Formula, Space group, Case, Method, Result
CeOs4B4, P42/n, -, r²SCAN, volume per atom 12.7 A^3/atom
ScTi2N3, Immm, spin-orbit: if heavy, r²SCAN, "lowest principal value of ρe-ph at 300 K from r2SCAN with any correction for spin-orbit interaction 17.10 μΩ-cm; resistivity anisotropy ρ_max/ρ_min (r2SCAN, with any spin-orbit correction) 1.30; electron-phonon resistivity at 77 K in the Ziman approximation 1.28 μΩ-cm; temperature coefficient of the phonon-limited resistivity at 300 K (r2SCAN, with any spin-orbit correction) 0.454 % per K; r2SCAN Drude scattering time τ of electrons at 300 K, including any SOC correction 6.9 fs; r²SCAN intraband plasma frequency with spin-orbit coupling correction, if any 6.08 eV"